| crystal | space group | case | method | remark | substitution energy E_sub [eV] |
|---|---|---|---|---|---|
| Cd₂HgSTe₂ | P3m1 | Bi_Te defect (next to 1 Cd and 3 Hg), 1 in 8 | PET-OMat-S+D3(BJ) (machine-learned potential) | - | 1.21 |
| C40 MoSi₂ | - | W_Mo defect, 1 in 9 | DFT (PBEsol) | doubtful: it includes the strain energy of another functional's geometry | 0.57 |